DFT results

Ir [Fm-3m], solute Ru on the (111) surface, unreconstructed, with the B step (close-packed, with a triangular microfacet), on the vicinal (332) surface with terraces 12.5 Å wide, one Ru per 8.1 Å of step, with Ru in place of a top-layer Ir atom at the step's foot
functional: r²SCAN+rVV10 on rescaled PBEsol geometries
remark: relaxed with another moment than this method's; a lower electronic state may be missing
local magnetic moment on Ru: 0.0 μB